First-principles data

DD-PBE0 on HSE06 geometries predicts that C_{Ge}–V_{Ge} in diamond-cubic Ge (at the measured lattice, charge -1, spin 1/2, about Cs symmetry, nucleus: Ge with 1 C at 1.99 Å and 3 Ge at 2.48 to 2.51 Å, 1.99 Å from the atom with the most spin, mean of 3 alike) (remark: sensitive to the k-mesh; the isotropic part lacks core polarization) has an isotropic ⁷³Ge hyperfine coupling a of 7.71 MHz and an axial ⁷³Ge hyperfine coupling b (A∥ = a + 2b) of -0.21 MHz.
hybrid DFT (HSE06) predicts that Ag on Ge's site in rutile GeO2 [P42/mnm] (charge 0, spin 1/2, about D2h symmetry, nucleus: Ge with 6 O at 1.82 to 1.92 Å, 3.48 Å from the atom with the most spin, mean of 4 alike) (remark: the isotropic part lacks core polarization) has an isotropic ⁷³Ge hyperfine coupling a of 0.55 MHz and an axial ⁷³Ge hyperfine coupling b (A∥ = a + 2b) of -0.39 MHz.